First-principles data

Compound	System	Functional	Remark	Result
bare TiN(100)	C atom (in C3H9Si; bonded to 3 H and Si; one of 3 alike) of the adsorbed product of the step SiMe3(NMe2) → SiMe3* + NMe2*, coverage 0.86 per nm²	r²SCAN on r²SCAN+rVV10 geometries	the product may have lower forms; the hole is probably overscreened in this small cell	atoms-in-molecules (AIM) charge on C with the core vacancy present and its charge counted -1.46 e; ΔN_Bader of the adsorbate (core-hole state minus ground state, overestimates charge transfer) 0.53
bare Ir(111)	C atom (bonded to 2 F and C, and to Ir of the surface; one of 2 alike) of intact adsorbed hexafluorobutadiene, coverage 0.98 per nm²	r²SCAN on r²SCAN+rVV10 geometries	-	ground-state Bader charge of C 1.07 e; atoms-in-molecules (AIM) charge on C with the core vacancy present and its charge counted 0.26 e; ΔN_Bader of the adsorbate (core-hole state minus ground state, overestimates charge transfer) 0.91
bare Ru(0001) slab	C atom (bonded to H, 2 C and Hf; one of 9 alike) of intact adsorbed HfCp2Cl2, coverage 0.99 per nm²	r²SCAN on r²SCAN+rVV10 geometries	at best metastable, as a reacted form is lower	ground-state Bader charge of C -0.03 e; atoms-in-molecules (AIM) charge on C with the core vacancy present and its charge counted -1.29 e; ΔN_Bader of the adsorbate (core-hole state minus ground state, overestimates charge transfer) 0.74; CLS_max − CLS_min for C 1s over like atoms (initial state) 0.33 eV
a-SiO₂ (4.1 Si-CH₃/nm²)	C atom (in C2H5; bonded to 3 H and C) of reacted AlEt3 (split into C4H10Al (on O) and C2H5 (on Si)), coverage 0.69 per nm²	r²SCAN on r²SCAN+rVV10 geometries	one small patch, and a learned potential made the glass; other products may be lower	ground-state Bader charge of C 0.04 e; atoms-in-molecules (AIM) charge on C with the core vacancy present and its charge counted -1.11 e; ΔN_Bader of the adsorbate (core-hole state minus ground state, overestimates charge transfer) 0.12
adsorbate-free (111) surface of CoSi₂ with Si/Co/Si as its top three atomic layers	C atom (bonded to 3 H and C; one of 4 alike) of intact adsorbed Zr(NEtMe)4, coverage 0.91 per nm²	r²SCAN on r²SCAN+rVV10 geometries	-	ground-state Bader charge of C 0.05 e; atoms-in-molecules (AIM) charge on C with the core vacancy present and its charge counted -1.09 e; ΔN_Bader of the adsorbate (core-hole state minus ground state, overestimates charge transfer) 0.50; CLS_max − CLS_min for C 1s over like atoms (initial state) 0.15 eV
clean m-HfO₂(001)	C atom (bonded to 3 H and C; one of 2 alike) of intact adsorbed acetylacetone (enol), coverage 0.95 per nm²	r²SCAN on r²SCAN+rVV10 geometries	the surface is metastable, as it has a lower form; at best metastable, as a reacted form is lower; a bond of the surface opens	ground-state Bader charge of C 0.00 e; atoms-in-molecules (AIM) charge on C with the core vacancy present and its charge counted -1.10 e; ΔN_Bader of the adsorbate (core-hole state minus ground state, overestimates charge transfer) 0.18; CLS_max − CLS_min for C 1s over like atoms (initial state) 0.25 eV
Mo(110)-(2×1)-O (θ = 1/2, 3-fold hollow sites)	C atom (in CO; bonded to O, and to 2 Mo of the surface) of reacted Mo(CO)6 (split into C5MoO5 (on Mo and O) and CO (on Mo)), coverage 0.89 per nm²	r²SCAN on r²SCAN+rVV10 geometries	other products may be lower	ground-state Bader charge of C 0.67 e; atoms-in-molecules (AIM) charge on C with the core vacancy present and its charge counted -0.01 e; ΔN_Bader of the adsorbate (core-hole state minus ground state, overestimates charge transfer) 1.13
Si(100)-(2×1), with one Cl on each dimer atom	C atom (bonded to H and 2 N) of intact adsorbed imidazole, coverage 0.85 per nm²	r²SCAN on r²SCAN+rVV10 geometries	a bond of the surface opens	ground-state Bader charge of C 1.13 e
bare cubic TaN(100), distorted	C atom (in C2H6N; bonded to 3 H and N; one of 2 alike) of reacted SiMe3(NMe2) (split into C3H9Si (on N) and C2H6N (on Ta)), coverage 0.65 per nm²	r²SCAN on r²SCAN+rVV10 geometries	the thin slab distorts; the surface is metastable, as it has a lower form; other products may be lower	ground-state Bader charge of C 0.38 e; atoms-in-molecules (AIM) charge on C with the core vacancy present and its charge counted -0.79 e; ΔN_Bader of the adsorbate (core-hole state minus ground state, overestimates charge transfer) 0.42; CLS_max − CLS_min for C 1s over like atoms (initial state) 0.16 eV
clean α-Al₂O₃(0001)	C atom (in C5H7O2; bonded to 3 H and C; one of 2 alike) of reacted acetylacetone (enol) (split into C5H7O2 (on Al) and H (on O)), coverage 0.73 per nm²	r²SCAN on r²SCAN+rVV10 geometries	other products may be lower	ground-state Bader charge of C -0.04 e; atoms-in-molecules (AIM) charge on C with the core vacancy present and its charge counted -1.14 e; ΔN_Bader of the adsorbate (core-hole state minus ground state, overestimates charge transfer) 0.09
pristine (010) facet of Pnma NiSi (smallest lattice constant b)	C atom (in C4H10Al; bonded to 2 H, C and Al, and to Ni of the surface) of reacted AlEt3 (split into C4H10Al (on Ni) and C2H5 (on Si)), coverage 0.89 per nm²	r²SCAN on r²SCAN+rVV10 geometries	the thin slab distorts; the surface is metastable, as it has a lower form; other products may be lower	ground-state Bader charge of C -0.61 e; atoms-in-molecules (AIM) charge on C with the core vacancy present and its charge counted -1.26 e; ΔN_Bader of the adsorbate (core-hole state minus ground state, overestimates charge transfer) 0.57
AlN(10-10), with one OH on each top Al and one H on each top N	C atom (in C3H9Si; bonded to 3 H and Si; one of 3 alike) of the adsorbed product of the step O-H* + SiMe3(NMe2) → O-SiMe3* + HNMe2, coverage 1.08 per nm²	r²SCAN on r²SCAN+rVV10 geometries	the surface is metastable, as it has a lower form; the product may have lower forms	ground-state Bader charge of C -0.75 e; atoms-in-molecules (AIM) charge on C with the core vacancy present and its charge counted -1.41 e; ΔN_Bader of the adsorbate (core-hole state minus ground state, overestimates charge transfer) 0.08; CLS_max − CLS_min for C 1s over like atoms (initial state) 0.28 eV
pristine RuAl (110) facet	C atom (in C14H17Ru; bonded to 3 H and C; one of 2 alike) of reacted Ru(EtCp)2 (split into C14H17Ru (on Al and Ru) and H (on Ru)), coverage 1.00 per nm²	r²SCAN on r²SCAN+rVV10 geometries	other products may be lower; the hole is probably overscreened in this small cell	atoms-in-molecules (AIM) charge on C with the core vacancy present and its charge counted -1.11 e; ΔN_Bader of the adsorbate (core-hole state minus ground state, overestimates charge transfer) 0.63
4H-SiC(0001), with one OH on each top Si atom	C atom (in C8H26N4Zr; bonded to 3 H and N; one of 8 alike) of reacted Zr(NMe2)4 (turned into C8H26N4Zr (with H2 from the slab, on O)), coverage 1.02 per nm²	r²SCAN on r²SCAN+rVV10 geometries	an idealized termination; other products may be lower	ground-state Bader charge of C 0.34 e; atoms-in-molecules (AIM) charge on C with the core vacancy present and its charge counted -0.80 e; ΔN_Bader of the adsorbate (core-hole state minus ground state, overestimates charge transfer) 0.10; CLS_max − CLS_min for C 1s over like atoms (initial state) 0.34 eV
OH-terminated anatase TiO₂(001) (4.7 terminal OH nm⁻²)	C atom (in C6H18N3Ti; bonded to 3 H and N; one of 6 alike) of the adsorbed product of the step O-H* + Ti(NMe2)4 → O-Ti(NMe2)3* + HNMe2, coverage 0.78 per nm²	r²SCAN on r²SCAN+rVV10 geometries	the real surface's full reconstruction is left out; the product may have lower forms	ground-state Bader charge of C 0.36 e; atoms-in-molecules (AIM) charge on C with the core vacancy present and its charge counted -0.76 e; ΔN_Bader of the adsorbate (core-hole state minus ground state, overestimates charge transfer) 0.09; CLS_max − CLS_min for C 1s over like atoms (initial state) 0.07 eV
(0001) surface of β-Si₃N₄ with NH₂ and NH coverages of 6.0 and 6.0 nm⁻²	C atom (in C7H9Ru; bonded to 2 H and 2 C) of the adsorbed product of the step N-H* + Ru(EtCp)2 → N-Ru(EtCp)* + EtCpH, coverage 0.67 per nm²	r²SCAN on r²SCAN+rVV10 geometries	the product may have lower forms	ground-state Bader charge of C 0.10 e; atoms-in-molecules (AIM) charge on C with the core vacancy present and its charge counted -1.09 e; ΔN_Bader of the adsorbate (core-hole state minus ground state, overestimates charge transfer) 0.16